Computed values

With rev-vdW-DF2, we obtain for MoOF2* → MoOF* + F* on Mo(110) (remark: this method puts whole depositions too far uphill) a reaction energy with each species adsorbed separately of -0.32 eV. Calculations on the reaction Si-H* + SiH2I2 → Si-SiH2I* + HI on H-passivated Si(100)-2×1 with each dimer atom bonded to one H (lateral cell area: 1.18 nm²) with ωB97M-V//r2SCAN+rVV10 (remark: not checked against measurements; other bonds change too) yield a final-state energy with products adsorbed, relative to reactants at infinite separation of 0.16 eV, a reaction energy from the separated reactants to the separated products of 0.37 eV and a by-product desorption energy of 0.21 eV. Calculations on the reaction Ti(CH3CH(CH3)O)N* → Ti(CH3CH(CH3)O)* + N* on N/Ti-terminated TiN(100) with r2SCAN+rVV10//rev-vdW-DF2 (remark: this method puts whole depositions too far uphill) yield a reaction energy with each species adsorbed separately of 3.03 eV. Calculations on cyclo[C(CHCH2)CHCHCHCH]* + O* → cyclo[C(CHCH)CHCHCHCH]* + OH* on Ni(111) with r2SCAN+rVV10//rev-vdW-DF2 (remark: not checked against measurements) yield a reaction energy with each species adsorbed separately of 0.01 eV. With optB88-vdW//rev-vdW-DF2, we obtain for the surface reaction RhH(PF3)2* → Rh(PF3)2* + H* on the Si-terminated MnP-type RhSi(011) surface (axes b < a < c) (remark: this method puts whole depositions too far uphill) a reaction energy with each species adsorbed separately of -0.17 eV. With rev-vdW-DF2//r2SCAN+rVV10, we obtain for the ligand transfer Cl* + Si(CH3)3(NMe2) → NMe2* + SiCl(CH3)3, which hands NMe2 to a top Ni atom (originally bonded to 5 Cl) on (10-14)-oriented NiCl2 surface (lateral cell area of 1.44 nm²) (remark: not checked against measurements; its electronic state is in doubt) a reaction energy before product desorption, relative to the separated reactants of 0.07 eV. With r2SCAN+rVV10//rev-vdW-DF2, we obtain for NHNH(a) → 2 NH(a) over Ru(10-15) (remark: not checked against measurements) a reaction energy with each species adsorbed separately of -1.49 eV. With RPBE//rev-vdW-DF2, we obtain for CH3CH2CH2* dissociation to CH3CH2CH* + H* on the Al3Sc(111) surface exposing both Al and Sc (remark: not checked against measurements) a reaction energy with each species adsorbed separately of -0.18 eV. Calculations on the reaction Cu(acac)* + H* → Cu* + Hacac* on Al-terminated θ-CuAl2(001) (Hacac: acetylacetone (enol), acac: acetylacetonate) with optB88-vdW//rev-vdW-DF2 (remark: this method puts whole depositions too far uphill; the surface itself rearranges) yield a reaction energy with each species adsorbed separately of 0.79 eV. Calculations on Si2H6_ad + Cl_ad → SiH3SiH2_ad + HCl_ad on TiSi(210) (Si-terminated, b < c < a) with RPBE//rev-vdW-DF2 (remark: not checked against measurements; an adsorbate has partly split) yield a reaction energy with each species adsorbed separately of 0.90 eV. Calculations on the reaction SiBrCl* → SiCl* + Br* on Si-terminated TaSi2(10-12) with r2SCAN+rVV10//rev-vdW-DF2 (remark: not checked against measurements) yield a reaction energy with each species adsorbed separately of -0.91 eV. With RPBE//rev-vdW-DF2, we obtain for the reaction Al(N(CH3)2)3* + NiCl2* → Al(N(CH3)2)3Cl* + NiCl* on Al/Ni-terminated NiAl(110) (remark: this method puts whole depositions too far uphill) a reaction energy with each species adsorbed separately of 0.57 eV.